CaAu10Cu2 intermetallic (P-1), neutral copper vacancy (V_Cu), 26-atom simulation cell by LDA => electronic density of states near the Fermi level (within about 0.4 eV) 0.285 states/eV per atom
U2O2Te (I4/mmm), neutral native tellurium interstitial (Te_i), 25-atom simulation cell by PBEsol (remark: doubtful) => electronic density of states near the Fermi level (within about 0.4 eV) 1.929 states/eV per atom, degree of spin polarisation around E_F 83.73 %
Au3Cu (Pm-3m), Cr substituting for Au, 16.7% Cr by HSE06 => electronic density of states near the Fermi level (within about 0.4 eV) 0.239 states/eV per atom, degree of spin polarisation around E_F -17.73 %, total magnetization of the cell 4.67 μ_B, maximum site-projected spin moment 4.159 μ_B
Sc3ZrGa12 intermetallic (P4/mmm), neutral scandium vacancy (V_Sc) (site 1 of 2), 32-atom simulation cell by PBEsol => electronic density of states near the Fermi level (within about 0.4 eV) 0.392 states/eV per atom
Sc8As3SeS4 (R-3m), substitutional tellurium impurity at the sulfur site (Te_S) (site 1 of 2), substitution level 1/8 by r²SCAN+SOC => electronic density of states near the Fermi level (within about 0.4 eV) 0.442 states/eV per atom
titanium silicide Ti2Si (I4/mcm), substitutional zinc impurity at the silicon site (Zn_Si), substitution level 1/8 by PBEsol => electronic density of states near the Fermi level (within about 0.4 eV) 0.803 states/eV per atom
Ba5V5O14 (P-3m1), Br substituting for V (site 1 of 3), 1 in 5 by MS-B86bl => electronic density of states near the Fermi level (within about 0.4 eV) 0.322 states/eV per atom, degree of spin polarisation around E_F 58.60 %, total magnetization of the cell 1 μ_B, maximum site-projected spin moment 0.334 μ_B
platinum selenide Pt2Se3 (C2/m) by LDA => electronic density of states near the Fermi level (within about 0.4 eV) 0.298 states/eV per atom